Simulation summary

compound & symmetry & system & theory & remark & binding energy of an extra scandium atom to the host lattice [eV] \\
\hline
SrNb4O6 & P4/mmm & interstitial Sc & r²SCAN & with one Nb atom pushed out of its site, with the framework broken & -0.47 \\